Computed values

TlPaS3 [R-3] by r2SCAN+rVV10 -> electron effective mass 7.90 m0
KAuBrCl2 [C2/m, monoclinic] by r2SCAN+rVV10 -> electron effective mass 0.60 m0
GeAsP [P1] by r2SCAN+rVV10 -> electron effective mass 0.56 m0
RbPbBiBr6 [P-31c, trigonal] by r2SCAN+rVV10 -> electron effective mass 0.73 m0
RbGaAl2Br8 [R-3, rhombohedral] by r2SCAN+rVV10 -> electron effective mass 0.54 m0
TlBa2ReO6 [R-3, rhombohedral] by r²SCAN -> electron effective mass 1.10 m0
CsLi2TeI [I4mm] by r2SCAN+rVV10 -> electron effective mass 0.44 m0
antifluorite (NH4)2ReBr6 by r2SCAN+rVV10 -> electron effective mass 1.40 m0
Rb3CmSb2O6 [P-3m1] by r²SCAN -> electron effective mass 0.91 m0
Cs2CuAuH6 [I4/mmm, tetragonal] by r²SCAN -> electron effective mass 0.56 m0
SiBPN4 [R3, rhombohedral] by r²SCAN -> electron effective mass 1.80 m0
K2CaUSe4 [P2/m, monoclinic] by r2SCAN+rVV10 -> electron effective mass 3.50 m0
K3Bi5Cu2S10 [Pnnm, orthorhombic] by r2SCAN+rVV10 -> electron effective mass 0.50 m0
iron(II) selenate [Pnma, orthorhombic] by r2SCAN+U -> electron effective mass 0.52 m0
Li2Dy2ZrS6 [C2/m, monoclinic] by r²SCAN -> electron effective mass 0.61 m0
Ti3O5 [P1] by r2SCAN+U -> electron effective mass 4.30 m0
NaAlB14 [Imma, orthorhombic] by r²SCAN -> electron effective mass 0.53 m0
HfGeBr6 [C2/m, monoclinic] by r2SCAN+rVV10 -> electron effective mass 0.80 m0
RaMn2As2 [I4/mmm] by r2SCAN+rVV10 -> electron effective mass 0.44 m0
calcium niobium oxynitride [P21/c, monoclinic] by r²SCAN -> electron effective mass 0.51 m0
C10H14Cl2N4OZn [P-1, triclinic] by r2SCAN+rVV10 -> electron effective mass 13.00 m0
LiRhO2 [Fd-3m, cubic] by r²SCAN -> electron effective mass 1.20 m0
Ba6Y2Ti4O17 [P63/mmc, hexagonal] by r²SCAN -> electron effective mass 4.00 m0
Ca3SeO6 [R-3] by r²SCAN -> electron effective mass 0.79 m0